| Formula | Symmetry | Theory | Alloy formation enthalpy from the P63/mmc parent compounds CaAuP and CaAgP [meV per atom] |
|---|---|---|---|
| Ca2AgAuP2 | C2/m | HISS | 4.238 |